DFT results

RPBE run on Mg at the Σ3 (111)[1-10] symmetric tilt grain boundary in bcc Mo, 1.45 solute atoms per nm² (remark: the same calculation in r2SCAN missed its lab check) finished: segregation energy from its most stable site in bulk Mo (negative if bound) (most stable site) = -0.57 eV